DFT results

According to r2SCAN+rVV10, a (001)-oriented surface of manganese phosphorus trisulfide [No. 12] (terminated by 3 S over P) has a Δz of surface S (positive away from the slab center) of 0.01 Å.
According to DFT-r2SCAN, a (101)-oriented surface of alpha-cristobalite germania (terminated by O over O and Ge) has a Δz of surface O (positive away from the slab center) of -0.98 Å.
At the DFT-r2SCAN level, a (001)-oriented surface of Y$_{2}$HfO$_{5}$ [No. 63] (terminated by Y over O) shows a Δz of surface Y (positive away from the slab center) of -0.26 Å.
At the DFT-r2SCAN level, a (110)-oriented surface of potassium pentafluoroaluminate [No. 123] (terminated by half a plane of K over F) shows a Δz of surface K (positive away from the slab center) of -0.18 Å.
At the DFT-r2SCAN level, a (0001)-oriented surface of rhombohedral boron carbide [No. 166] (terminated by half a plane of C over 3 B) shows a Δz of surface C (positive away from the slab center) of -0.33 Å.
At the r2SCAN+rVV10 level, a (211)-oriented surface of CsCl-type barium sulphide (terminated by half a plane of BaS over BaS) shows a Δz of surface S (positive away from the slab center) of 0.61 Å and a Δz of surface Ba (positive away from the slab center) of 0.63 Å.
According to r2SCAN+U, a (112)-oriented surface of cobalt(II) chromate [No. 63] (terminated by O over O) has a Δz of surface O (positive away from the slab center) of 0.21 Å.
At the r2SCAN+rVV10 level, a (111)-oriented surface of rock-salt lanthanum antimonide [No. 225] (terminated by half a plane of Sb over La) shows a Δz of surface Sb (positive away from the slab center) of -0.22 Å.
According to DFT-r2SCAN, a (100)-oriented surface of IrSn$_{2}$ [No. 225] (terminated by half a plane of Sn over Ir) has a Δz of surface Sn (positive away from the slab center) of -0.30 Å.
According to DFT-r2SCAN, a (0001)-oriented surface of GaGeO$_{3}$ [No. 162] (terminated by Ge over 3 O) has a Δz of surface Ge (positive away from the slab center) of 0.04 Å.
At the r2SCAN+rVV10 level, a (100)-oriented surface of Ag$_{2}$Te$_{2}$S [No. 12] (terminated by Te over Ag) shows a Δz of surface Te (positive away from the slab center) of 0.11 Å.
At the r2SCAN+rVV10 level, a (10$\bar{2}$)-oriented surface of SrSbAs [No. 11] (terminated by Sb over Sr) shows a Δz of surface Sb (positive away from the slab center) of 0.15 Å.
At the DFT-r2SCAN level, a (10$\bar{1}$0)-oriented surface of ScNiSn [No. 189] (terminated by Sc over Ni) shows a Δz of surface Sc (positive away from the slab center) of -0.13 Å.
According to DFT-r2SCAN, the (001) surface of β-TaON [P21/c] (ending in N over O) has a Δz of surface N (positive away from the slab center) of -0.07 Å.
According to DFT-r2SCAN, a (10$\bar{1}$1)-oriented surface of BaGe$_{3}$ [No. 194] (terminated by 2 Ge over Ba) has a Δz of surface Ge (positive away from the slab center) of -0.10 Å.
According to DFT-r2SCAN, a (010)-oriented surface of ZnBeSe$_{2}$ [No. 26] (terminated by Se over Be) has a Δz of surface Se (positive away from the slab center) of 0.11 Å.
At the DFT-r2SCAN level, a (100)-oriented surface of Y$_{5}$Ir$_{2}$O$_{12}$ [No. 12] (terminated by 2 Y over 2 O) shows a Δz of surface Y (positive away from the slab center) of -0.32 Å.
According to DFT-r2SCAN, the (11-1) surface of LaCO [C2/m] (ending in O over C) has a Δz of surface O (positive away from the slab center) of -0.20 Å.
At the r2SCAN+rVV10 level, the (110) surface of Sb2Te2S [Pnma] (ending in Te over Te, Sb and Sb) shows a Δz of surface Te (positive away from the slab center) of 0.07 Å.
At the DFT-r2SCAN level, a (001)-oriented surface of La$_{5}$Pt$_{2}$ [No. 15] (terminated by LaPt over La) shows a Δz of surface Pt (positive away from the slab center) of -0.34 Å and a Δz of surface La (positive away from the slab center) of -0.20 Å.
According to r2SCAN+rVV10, a (0001)-oriented surface of 2H-tin(IV) sulfide (terminated by S over Sn) has a Δz of surface S (positive away from the slab center) of 0.00 Å.
At the DFT-r2SCAN level, a (102)-oriented surface of SrAgSF [No. 129] (terminated by AgF over S) shows a Δz of surface Ag (positive away from the slab center) of -0.33 Å and a Δz of surface F (positive away from the slab center) of 0.01 Å.
At the DFT-r2SCAN level, a (10$\bar{1}$0)-oriented surface of calcium zinc oxysulfide [No. 186] (terminated by half a plane of Zn$_{2}$O$_{2}$ over CaS) shows a Δz of surface Zn (positive away from the slab center) of -0.59 Å and a Δz of surface O (positive away from the slab center) of -0.42 Å.
At the DFT-r2SCAN level, a (101)-oriented surface of dicopper antimonide [No. 129] (terminated by Cu over Cu and Sb) shows a Δz of surface Cu (positive away from the slab center) of -0.50 Å.
At the DFT-r2SCAN level, a (001)-oriented surface of Magnéli phase Ti$_{5}$O$_{9}$ (terminated by O over Ti$_{2}$O and O) shows a Δz of surface O (positive away from the slab center) of -0.20 Å.
At the DFT-r2SCAN level, a (010)-oriented surface of BaRh$_{2}$(P$_{2}$O$_{7}$)$_{2}$ [No. 2] (terminated by half a plane of Ba over O) shows a Δz of surface Ba (positive away from the slab center) of -0.15 Å.
At the DFT-r2SCAN level, a (010)-oriented surface of LiNdTi$_{2}$O$_{6}$ [No. 26] (terminated by 2 O over O and Li) shows a Δz of surface O (positive away from the slab center) of -0.21 Å.
At the DFT-r2SCAN level, a (110)-oriented surface of Bi$_{4}$O$_{7}$ [No. 2] (terminated by Bi over O) shows a Δz of surface Bi (positive away from the slab center) of -0.24 Å.
According to DFT-r2SCAN, a (101)-oriented surface of danburite (CaSi$_{2}$B$_{2}$O$_{8}$) (terminated by 2 O over Ca) has a Δz of surface O (positive away from the slab center) of 0.02 Å.
At the DFT-r2SCAN level, the (102) surface of BeAl2SiN4 [I-42m] (ending in BeAl2SiN4 over BeAl2SiN4) shows a Δz of surface N (positive away from the slab center) of -0.02 Å, a Δz of surface Al (positive away from the slab center) of -0.15 Å, a Δz of surface Si (positive away from the slab center) of -0.26 Å and a Δz of surface Be (positive away from the slab center) of -0.24 Å.
At the DFT-r2SCAN level, a (10$\bar{1}$)-oriented surface of YFeSi$_{2}$ [No. 11] (terminated by Si over Si and Fe) shows a Δz of surface Si (positive away from the slab center) of -0.27 Å.
At the DFT-r2SCAN level, a (111)-oriented surface of C15 Laves phase CeIr$_{2}$ (terminated by half a plane of Ir over Ce) shows a Δz of surface Ir (positive away from the slab center) of -0.12 Å.